Calculations on neutral V_O (site 2 of 3) in Na14Mn2O9 (P-3, trigonal) (25-atom cell, from the pure elements) with DFT-r2SCAN (remark: doubtful) yield an E_f of 5.28 eV.